DFT results

With GGA-PBEsol, we obtain for the (10-10) surface of ScRhAs (P-62m) (11.4 Å film) a density of states within about 0.2 eV of the Fermi energy of 0.677 states/eV per atom. Calculations on an YPd2Sn(10-10) slab (P6_3/mmc, #194) (3.9 Å slab) with mBEEF (remark: doubtful) yield a density of states within about 0.2 eV of the Fermi energy of 0.580 states/eV per atom. Calculations on a Ti4ZnGeC2(11-20) slab (P-6m2, #187) (7.6 Å slab) with LDA yield a density of states within about 0.2 eV of the Fermi energy of 0.648 states/eV per atom. With r²SCAN, we obtain for the (100) surface of BaAuGe2 (Cmcm) (11.8 Å film) a density of states within about 0.2 eV of the Fermi energy of 0.500 states/eV per atom. Calculations on the (110) surface of Hf2Zr3C2N3 (I4/mmm) (9.2 Å film) with HSE yield a density of states within about 0.2 eV of the Fermi energy of 0.162 states/eV per atom. With r²SCAN+rVV10, we obtain for Pd3Cu (Pm-3m) a density of states within about 0.2 eV of the Fermi energy of 0.951 states/eV per atom. With HSE, we obtain for a PtGaAl4(110) slab (I4_1/amd, #141) (10.5 Å slab) a density of states within about 0.2 eV of the Fermi energy of 0.298 states/eV per atom. With LDA, we obtain for LaIrNi2 (R3m) a density of states within about 0.2 eV of the Fermi energy of 0.729 states/eV per atom and a mean Fermi velocity ⟨vF⟩ of 2.958 10⁵ m/s.